Computed values

rhombohedral AlMn$_4$Mo$_2$Zn (space group R-3m) by r2SCAN meta-GGA → calculated band gap 0.00 eV
Be3SbN3 (space group P-3) by HSE06 hybrid DFT → calculated band gap 2.28 eV